With r2SCAN, we obtain for Hf₂N₂Se (space group P-3m1, no. 164) a unit-cell edge length a of 3.611 Å, a lattice parameter c of 6.631 Å, a volumetric mass density of 10.29 g/cm^3 and a mean nearest-neighbor separation of 2.283 Å.

With MS-B86bl, we obtain for CuMnAs (space group P4/nmm) (-3% biaxial strain in the (001) plane) (remark: not the ground state) a net magnetization of 0.99 μB/atom.

Calculations on ClF₂K₃ (space group P-3m1, no. 164) with WC yield a bulk modulus of 27 GPa.

Calculations on O₄WZn (space group P2/c, no. 13) ([010] axis strained uniaxially by +1%) with TASK yield a calculated energy band gap of 3.77 eV.

Calculations on BrCl₃F₄Rb₂Sc₂ (space group I4mm, no. 107) with PET-MAD-S 1.6 (machine-learned potential) yield a bulk modulus of 43 GPa.

Calculations on half-Heusler PtSnZr ([001] axis strained uniaxially by +3%) with PBEsol (remark: without LO-TO splitting) yield a highest-frequency Γ mode without LO–TO splitting of 195 cm-1.

Calculations on GeMnRhRu (space group F-43m, no. 216) with HSE06 yield a net magnetization of 1.07 μB/atom.

With MACE-MPA-0 (machine-learned potential), we obtain for AlS₄W (space group Cmmm, no. 65) a bulk modulus of 59 GPa.

With LDA, we obtain for LaCo3Pd2 (space group Cmmm) (-3% uniaxial strain along [010]) a calculated energy band gap of 0.00 eV.

Calculations on BaRh (space group P6₃/mmc, no. 194) with HSE03 yield a calculated energy band gap of 0.00 eV.

With MACE-MPA-0 (machine-learned potential), we obtain for C54 TiSi2 (space group Fddd) (-3.6% biaxial strain in the (001) plane, other dimensions held) (remark: without LO-TO splitting) a highest-frequency Γ mode without LO–TO splitting of 459 cm-1.

Calculations on R-Nb₂O₅ (space group C2/m, no. 12) with PET-OMAD-S+D3(BJ) (machine-learned potential) yield a highest zone-center phonon frequency of the computed cell of 865.6 cm-1.

Calculations on tetragonal zircon BiO₄V (space group I4₁/amd, no. 141) with AM05 yield an E_f of -1.96 eV/atom.

With SevenNet-l3i5 (machine-learned potential), we obtain for CsAcF4 (space group P4/mmm) (+3% uniaxial strain along [001]) an atomic volume of 22.0 Å^3/atom.

With HSE06, we obtain for As₂Nb₃SiZr₃ (space group P-62m, no. 189) a calculated energy band gap of 0.00 eV.

Calculations on O₃Ti₂Zr₄ (space group C2/m, no. 12) with SevenNet-0 (machine-learned potential) yield a G_Hill of 53.75 GPa, an isotropic Young's modulus in the Voigt–Reuss–Hill (VRH) scheme of 148.8 GPa, a highest zone-center phonon frequency of the computed cell of 431.3 cm-1, a mixing energy relative to Ti₂O and Zr₂O in the P-3m1 structure of -49.77 meV per atom, a ν (Hill average) of 0.384 and a polycrystalline longitudinal elastic wave velocity vl of 6.588 km/s.